Al2Ga3Sb5 (C2, #5)
functional: DFT (PBEsol)
remark: doubtful: it includes the strain energy of another functional's geometry
energy of formation: -0.13 eV per atom

Ge5SiN8 (I-4)
functional: DFT (PBEsol)
elastic constant C33: 289.5 GPa
elastic constant C44: 158.3 GPa
Poisson's ratio (Hill average): 0.277
Vickers hardness (empirical estimate): 16.23 GPa
longitudinal speed of sound in a polycrystal: 8.002 km/s
transverse speed of sound in a polycrystal: 4.447 km/s